Simulation summary

gaseous GeHI3, name: triiodogermane / r²SCAN-D4//ωB97X-D3(BJ) (remark: not checked against measurements; probably a little low, as the bonds to iodine come out too short) / E(neutral) − E(anion) with both at the neutral equilibrium geometry 1.23 eV / vertical detachment energy (VDE) of the anion 2.90 eV
the reaction CCO* → CO* + C* on Ni(111) / r²SCAN+rVV10//rev-vdW-DF2 (remark: not checked against measurements) / surface reaction energy ΔE, each adsorbate in its own cell -0.11 eV
HfO2 in Pca21, C on O's site next to Mg on Hf's site, in its lowest form at each charge / hybrid DFT (HSE06) (remark: not checked against measurements) / charge-state transition level (+/2+) referenced to the VBM 3.57 eV / rate of change with pressure of E<sub>T</sub> − E<sub>V</sub> for the (+2/+1) level -17 meV/GPa / pressure derivative of the (+2/+1) level depth below the conduction-band minimum 26 meV/GPa
body-centred cubic W(110) contact with a 7-atomic-layer rocksalt-structure TiN(111) interlayer, N-terminated, listed from the bottom up, matched at 10:9:10 surface cells, strained by up to 1.3%, close-packed rows parallel / RPBE (remark: the same calculation in r2SCAN missed its lab check; an idealized interface) / adhesion energy per unit area at the upper W/TiN interface 3.72 J m⁻²
HCHO/θ-CuAl<sub>2</sub>(001) (Al-terminated) / RPBE//rev-vdW-DF2 (remark: the same calculation in rev-vdW-DF2 missed its lab check on binding energies) / G<sub>ads</sub> (harmonic), 10 Pa, 200 °C -0.55 eV / G<sub>ads</sub> (harmonic), 10 Pa, 300 °C -0.29 eV / G<sub>ads</sub> (harmonic), 10 Pa, 400 °C -0.02 eV
BaAu2 in P6/mmm, r2SCAN structure / r²SCAN with spin–orbit coupling / average Fermi velocity 8.18 ×10⁵ m/s
bare NiAl(110), surface Ni atom (bonded to 6 Al and 4 Ni, and to Cl of the adsorbate; 0.2 Å below the adsorbate-free surface's top heavy atom; one of 2 alike) beside reacted Si2Cl6 (split into Cl5Si2 (on Ni) and Cl (on Al and Ni)), coverage 1.08 per nm² / r²SCAN ΔSCF on r²SCAN+rVV10 geometries (remark: its lab check passed, but had no case like this; other products may be lower) / Ni 2p3/2 binding energy (referenced to the Fermi level, calibrated to one measured line) 852.48 eV / ΔE<sub>B</sub>(Ni 2p3/2) relative to the substrate line -0.40 eV / Ni 2p3/2 CLS in the initial-state approximation, relative to the substrate peak -0.35 eV / final-state component of the Ni 2p3/2 CLS (referenced to the substrate line) -0.05 eV
gas-phase ion-pair formation e⁻ + Cu(acac)(N2) → Cu(acac)⁻ + N2⁺ + e⁻, acac: acetylacetonato / ωB97M-V//ωB97X-D3(BJ) (remark: not checked against measurements) / minimum energy thermochemically required for the reaction at 0 K 16.30 eV
4H-SiC in P63mc, Ir on Si's site, 4H polytype, hexagonal (h) Si site, charge +1, no free-carrier scattering, 1e20 defects/cm³, averaged over directions / PBEsol (partly with r²SCAN force constants) + T-matrix and Boltzmann transport (remark: the same calculation in r2SCAN missed its lab check on dopants that give free carriers; the defect's scattering is probably a little low; from a small supercell, whose images affect the defect strongly; the force constants are rough) / suppression of the phonon thermal conductivity at room temperature 69 % / excess thermal resistivity at room temperature 5.3 m K/kW
Pt(111), with a quarter layer of O in fcc hollows (2×2), reaction Ru(dmbd)(CO)3 → C9H9O3Ru* + H* (dissociative adsorption; dmbd = 2,3-dimethylbutadiene), 1.07 nm² cell / r²SCAN+rVV10 (remark: this method missed its lab check on barriers; a higher saddle may lie on the way; its electronic state is in doubt) / transition-state energy relative to the adsorbed state 1.39 eV / transition-state energy relative to the separated reactants -0.34 eV / activation energy for the back reaction 0.37 eV / overall activation energy, largest rise from any state to a later one 1.39 eV
F interstitial defect in a low-density amorphous InGaZnO<sub>4</sub> network (5.24 g cm⁻³), at a site where it rests at charge -1 as a fluoride ion, with F bonded to Zn at 2.00 Å, Zn at 2.03 Å, Fermi level at the conduction band minimum, against ½F2 / hybrid DFT (HSE06) (remark: a learned potential made the glass; not checked against measurements; one site in one model) / E<sub>f</sub> (q = -1) -3.40 eV
single Ir atom on free-standing monolayer 1H-WS<sub>2</sub> with a V_WS6 vacancy complex (one W and its six S neighbours missing), where it lands / r²SCAN+rVV10 / net atomic charge of Ir from Bader analysis -0.82 e / Hirshfeld atomic spin moment, Ir 0.00 μ_B / net magnetic moment (spin) 1 μ_B / shortest Ir-W distance 2.48 angstrom
reaction Ta(HN(CH3)2)(N(CH3)2)3(NH)* → Ta(N(CH3)2)3(NH)* + HN(CH3)2* on N-terminated ε-TaN(10-11) / optB88-vdW//rev-vdW-DF2 (remark: the same calculation in rev-vdW-DF2 missed its lab check) / activation energy from the adsorbed reactant 0.35 eV
bixbyite In<sub>2</sub>O<sub>3</sub>, N-for-O substitution (NO), charge +3, spin 1, about C1 symmetry, nucleus: In with 5 O at 2.09 to 2.19 Å, 2.62 Å from the atom with the most spin / hybrid DFT (HSE06) (remark: the isotropic part lacks core polarization) / isotropic part of the ¹¹⁵In hyperfine interaction -37.8 MHz / ¹¹⁵In dipolar hyperfine coupling T (A∥ = A<sub>iso</sub> + 2T) 4.12 MHz
Pd solute at the Σ3 (111)[1-10] STGB in fcc Cu, one solute atom per 0.66 nm² / RPBE (remark: only its sign in r2SCAN was checked against measurements) / Rice-Wang change in work of separation per solute atom, solute at its most stable site on either fracture surface (negative if embrittling) -0.14 eV
β-Si3N4(0001) with 6.0 NH2 and 6.0 NH per nm², band of the C-H stretch of CH3 bonded to N (mixed with the symmetric C-H stretch of CH3 bonded to N; the 3rd highest in wavenumber of 3 such; 2 modes per cell) at the reacting site after the step N-H* + HfCp(NMe2)3 → N-Hf(C5H5)(NMe2)2* + HNMe2, 1.5 nm² cell / r²SCAN+rVV10 (remark: the product may have lower forms) / mean bond distance of the stretching bonds 1.103 angstrom / bond-projected interatomic force constant in Cartesian coordinates 26.7 eV/Å² / participation of the named motion in the band 78 %
single Ir adatom at a close-packed step of fcc Co(100) / transition-state theory on RPBE (remark: the same calculation in r2SCAN+rVV10 missed its lab check on barriers; the adatom is metastable, as it's lower once it enters or rearranges the surface) / terrace site-to-site jump frequency per path at 25 °C 1.4e-05 s⁻¹ / terrace site-to-site jump frequency per path at 100 °C 0.040 s⁻¹ / terrace site-to-site jump frequency per path at 250 °C 350 s⁻¹ / terrace site-to-site jump frequency per path at 400 °C 53000 s⁻¹
wurtzite ZnO with 8.33% Ca on the cation sublattice, stress-free, one quasi-random Zn44Ca4O48 cell / DFT (r2SCAN) (remark: the same calculation in HSE06 missed its lab check) / theoretical energy gap (counting any defect levels) 1.5 eV
amorphous In-Ga-Zn oxide (In:Ga:Zn = 10:1:1), Ga atom (bonded to 4 O; 3.11 Å from the defect) at an O vacancy holding one H (charge +1; as H on metal; the missing O was bonded to 4 In; nearest metals In at 2.0 Å, In at 2.3 Å, In at 2.6 Å, In at 2.7 Å and Ga at 3.4 Å) / DFT (r2SCAN) (remark: such values missed their lab check; a learned potential made the glass; the sign means little, as η is near 1) / ⁷¹Ga C_Q -10.0 MHz / η (EFG) 0.95
cubic W in #229, B atoms dispersed at random in the lattice interstices, 6.0 per 100 lattice sites / DFT-PBEsol / closest B···B contact 3.09 angstrom / d<sub>min</sub>(B–W) 1.98 angstrom / closest W···W contact 2.51 angstrom
amorphous In-Ga oxide (In:Ga = 2:1), O atom (bonded to 2 In and 2 Ga; 2.59 Å from the defect) at an O vacancy holding one H (charge +1; as H on metal; the missing O was bonded to 3 In and 1 Ga; nearest metals In at 2.1 Å, Ga at 2.1 Å, In at 2.4 Å, In at 2.6 Å and In at 3.3 Å) / LAK on r²SCAN geometries (remark: such values missed their lab check; a learned potential made the glass) / ¹⁷O NMR quadrupolar coupling parameter C_Q -3.13 MHz
O-covered Al(111) at a coverage of 14.5 O atoms/nm², starting from the clean surface, reaction 1/2 O2(g) → O(surface), 0.83 nm² cell / rev-vdW-DF2//r²SCAN+rVV10 (remark: r2SCAN+rVV10 missed its lab check) / integral reaction energy at this coverage, averaged from zero coverage -4.85 eV / average reaction energy from 10.9 per nm² to this coverage -5.12 eV
the (100) surface of cubic (fluorite, Fm-3m) CeO2, bare, lowest termination found / r²SCAN+rVV10 (remark: not checked against measurements) / surface energy 1.93 J/m²
gaseous MoCpMe(CO)3, name: tricarbonyl(cyclopentadienyl)(methyl)molybdenum / ωB97X-D3(BJ) / zero-point energy 4.042 eV
gas-phase dissociative electron attachment e⁻ + SiMe3I → SiMe2I + CH3⁻ / B2GP-PLYP-D3(BJ)//ωB97X-D3(BJ) (remark: not checked against measurements) / minimum energy thermochemically required for the reaction at 0 K 3.83 eV
dissociation of adsorbed SiClF<sub>2</sub> into SiF<sub>2</sub>* and Cl* on Si-terminated Mo<sub>3</sub>Si(110) / rev-vdW-DF2 (remark: this method missed its lab check) / activation energy from the adsorbed reactant 0.45 eV
gaseous TaF3(NHtBu), name: (tert-butylamido)trifluorotantalum / ωB97M-V//ωB97X-D3(BJ) (remark: not checked against measurements) / adiabatic electron affinity (EA_a) 1.40 eV
amorphous InGaZnO_x (In/Ga/Zn molar ratio 5/1/6), In atom (bonded to 4 O and 1 H; to 6 O without the defect; 2.00 Å from the defect) at an O vacancy holding one H (charge -1; as H on metal; the missing O was bonded to 4 In; nearest metals In at 1.7 Å, In at 2.2 Å, In at 2.3 Å, In at 2.6 Å and In at 3.7 Å) / DFT (r2SCAN) (remark: such values missed their lab check, which had only other elements; a learned potential made the glass; it may ionize in a larger cell; metals trap two of the electrons, and in HSE06 such forms are almost never as stable as charge +1) / C_Q(¹¹⁵In) -287 MHz / η (EFG) 0.75
rutile IrO<sub>2</sub>, r2SCAN structure / r²SCAN with spin–orbit coupling + Boltzmann transport with a constant mean free path (remark: the same calculation in r2SCAN missed its lab check) / initial slope dρ_H/dB of the ordinary Hall resistivity for B ∥ a at 295 K (negative if electron-like) 1.86 ×10⁻¹⁰ m³/C / ordinary weak-field Hall coefficient at 295 K with the field along the c axis (negative for electron-like carriers) -2.57 ×10⁻¹⁰ m³/C / directional mean of the ordinary Hall coefficient for ω<sub>cτ</sub> ≪ 1 at 295 K (R<sub>H</sub> < 0 for electrons) 0.385 ×10⁻¹⁰ m³/C
Si monomer on bare TiN(100) / RPBE (remark: the same calculation in r2SCAN+rVV10 missed its lab check on barriers) / hopping diffusion barrier E<sub>hop</sub> along the lowest-barrier direction 0.837 eV
gaseous GeH2Br2, name: dibromogermane / ωB97M-V//ωB97X-D3(BJ) (remark: not checked against measurements) / adiabatic ionisation energy 10.07 eV / adiabatic electron affinity (EA_a) 1.27 eV / vertical detachment energy (VDE) of the anion 3.01 eV
amorphous phase of MgAl<sub>2</sub>O<sub>4</sub>, reaction Mg-O + H2O → Mg-OH + H-O of one molecule with one Mg-O bond, at one 2.27 Å bond picked for a low transition state, with the attacked Mg bonded to 5 O, and the leaving O to 2 Al and 2 Mg at angles of 86°, 89° and 127° to the bond, at the transition state / r²SCAN+rVV10 (remark: a learned potential made the glass; other bonds change too) / net Bader charge of the magnesium atom under attack 1.69 e / QTAIM charge of the leaving O atom -1.58 e / Bader charge of the oxygen from the molecule -1.39 e / net Bader charge on the transferring H 0.62 e